First-principles data

With OFR2, we obtain for Cuᵢ× in AuC₂Rb (P4/mmm) (32-atom supercell, elemental reference states) (remark: doubtful: it includes the strain energy of another functional's geometry) a defect formation energy of 1.45 eV.
Calculations on N₄VZr₄ (I4/m) with PET-OMat-S (machine-learned potential) yield a V/N of 12.7 Å³ per atom.
With r²SCANh, we obtain for F₁₆Rb₆S₂Zr₃ (P1) (dopants far apart) a theoretical largest gap near E_F of 3.353 eV and a theoretical E_LUMO − E_HOMO of 3.353 eV.
Calculations on the (010) surface of BaAg2VS4 (I222) (10.5 Å film) with HSE06 hybrid DFT (remark: doubtful: the run may have ended in a false, metastable or unconverged electronic or spin state) yield a near-Fermi-level density of states (DOS, window half-width ≈ 0.2 eV) of 0.119 states/eV per atom and a largest atomic spin magnetic moment of 1.725 μ_B.
With DFT (PBEsol), we obtain for Hf(Zr) in C₅Ta₂WZr₂ (C2/m) (substitution level 1/6) a near-Fermi-level density of states (DOS, window half-width ≈ 0.4 eV) of 0.279 states/eV per atom.
Calculations on the (001) surface of CsHg2GaTe4 (I222) (14.1 Å film) with r2SCAN meta-GGA yield an EA of 3.73 eV.
Calculations on V(Ag)× in AgPt₂Se₄ (P2/m) (28-atom supercell, elemental reference states) with PET-OMat-S (machine-learned potential) yield a defect formation energy of 0.39 eV.
With r2SCAN meta-GGA, we obtain for a (010)-oriented surface of GaIn₂Mg₃ (Cmmm) (thickness t = 20.4 Å) a mean NN distance of 3.006 angstrom, a z_max − z_min of the slab's atomic positions of 18.28 angstrom and a shortest interatomic distance d_min of 2.937 angstrom.
With DFT (PBEsol), we obtain for Cu(Ga) in Al₃Ba₅Ga₂Sn (P6̄m2) (substitution level 1/6) a substitution energy E_sub of 1.08 eV.
With TM, we obtain for CHf₂Pb MAX phase a near-Fermi-level density of states (DOS, window half-width ≈ 0.4 eV) of 0.376 states/eV per atom.
With r2SCAN meta-GGA, we obtain for Bi(Ge) in GeO₄Zr (C2/c) (substitution level 1/4) a cell length a of 7.100 angstrom, a lattice constant b of 10.64 angstrom, a c lattice constant of 5.019 angstrom, a ⟨d_NN⟩ (dopant site, 4-fold coordination) of 2.097 angstrom and a volume change per atom of 5.612 %.
Calculations on a (001)-oriented surface of aragonite CCaO₃ (thickness t = 15.9 Å) with DFT-LDA yield an EA of 1.31 eV.
With HISS, we obtain for a (100)-oriented surface of BrK₃O (P4/mbm) (thickness t = 14.5 Å) (remark: doubtful: it includes the strain energy of another functional's geometry) a surface energy per unit area of 0.29 J m-2.
With r2SCAN meta-GGA, we obtain for a (100)-oriented surface of Mg₂SSe₂Zn (Cmc2₁) (thickness t = 18.5 Å) an ionization potential of 6.30 eV.
With DFT (PBEsol), we obtain for a (001)-oriented surface of TiW₂ (I4/mmm) (thickness t = 9.5 Å) a near-Fermi-level density of states (DOS, window half-width ≈ 0.2 eV) of 1.684 states/eV per atom.
With PBEsol+SOC, we obtain for a (110)-oriented surface of HfIr₂Mn (Fm3̄m) (thickness t = 6.7 Å) (remark: doubtful: it includes the strain energy of another functional's geometry) a surface energy per unit area of 2.24 J m-2.